r2SCAN run on FeBaN2 (space group C2/c) finished: net magnetic moment = 0.00 μB per atom
r2SCAN run on Cu2CaSrLi2Si2S8 (space group P1) finished: net magnetic moment = 0.00 μB per atom